interfacial diffusion of Pd at the Rh(111)/α-quartz SiO2(0001) coincidence interface with O termination, surface cell ratio 13:4, misorientation 13.9°, ε1 = -1.5% and ε2 = -1.5% in SiO2 by DFT-r2SCAN (remark: this method missed its lab check; an idealized interface) => activation energy for migration of the Pd–vacancy pair on Rh sites along [-101] 2.20 eV, activation energy for migration of the Pd–vacancy pair on Rh sites along [1-21] 2.20 eV, migration energy of the Pd interstitial or interstitialcy along [-101] 1.84 eV, migration energy of the Pd interstitial or interstitialcy along [1-21] 1.84 eV